* AlAs$_2$In (space group Amm2), As-site Sb (next to 1 As), 1-in-18 replacement: DFT-HSE06 N(E) within ~0.4 eV of E$_F$ 0.283 states/eV per atom
* IrRhY$_2$ (space group P4/mmm), Rh-site Au, 1-in-8 replacement: DFT-r2SCAN N(E) within ~0.4 eV of E$_F$ 0.423 states/eV per atom
* Mg4Ga2N (space group I41/amd), neutral N interstitial, 28-atom cell: BEEF-vdW N(E) within ~0.4 eV of E$_F$ 0.200 states/eV per atom
* MoN$_4$W$_3$ (space group Pmn2$_1$): MS-B86bl N(E) within ~0.4 eV of E$_F$ 0.520 states/eV per atom
* GaS$_3$Te$_4$Y$_8$ (space group R$\bar{3}$m), neutral N interstitial defect, 32 atoms per supercell: DFT-PBEsol N(E) within ~0.4 eV of E$_F$ 0.377 states/eV per atom
* In$_5$Rh (space group Pmma): r2SCAN-L N(E) within ~0.4 eV of E$_F$ 0.364 states/eV per atom
* AuLaSi$_3$Y (space group Fmmm), neutral Si antisite on the Au site, 24 atoms per supercell: DFT-r2SCAN N(E) within ~0.4 eV of E$_F$ 0.333 states/eV per atom
* CuAg2Ni3O6 (space group C2/m): DFT-PBEsol (remark: doubtful: it relaxed to a cell whose proportions differ from the given one's by over 8%) N(E) within ~0.4 eV of E$_F$ 0.486 states/eV per atom, DOS spin polarization near E$_F$ 52.48 %, highest spin moment of any atom 0.703 μB, ΔE$_{mix}$ vs. R$\bar{3}$m CuNiO$_2$ and R$\bar{3}$m AgNiO$_2$ 8.156 meV/atom